DFT (r2SCAN) predicts that Ca2Ni6GeC (R-3m) has an average Bader volume of Ca of 12.8 Å3, an average Bader volume of Ni of 14.4 Å3, an average Bader volume of Ge of 18.4 Å3 and an average Bader volume of C of 8.6 Å3.

r2SCAN+U predicts that CoSnTeO₆ (#163) has an average Bader volume of Co of 10.0 Å3, an average Bader volume of Sn of 9.9 Å3, an average Bader volume of Te of 8.5 Å3 and an average Bader volume of O of 12.8 Å3.

DFT (r2SCAN) predicts that Sc₂Ru₅AlB₂ (#127) has an average Bader volume of Sc of 9.7 Å3, an average Bader volume of Ru of 17.9 Å3, an average Bader volume of Al of 6.2 Å3 and an average Bader volume of B of 7.7 Å3.

r2SCAN+U+rVV10 gives Tl₂CrCl₅ (#123) an average Bader volume of Tl of 31.0 Å3, an average Bader volume of Cr of 8.9 Å3 and an average Bader volume of Cl of 27.8 Å3.